Simulation summary

Formula & Symmetry & Case & Method & Calculated widest DOS gap near the Fermi level E$_{F}$ [eV] & Calculated occupied-unoccupied gap [eV] \\
\hline
pyrite-type GeN2 & Pa-3 & O substituting for Ge, 1 in 16 & HISS & 2.739 & 1.063 \\